With PBEsol, we obtain for K4AgAu3C8 (Fmmm, #69) a cell volume per atom of 24 A^3/atom.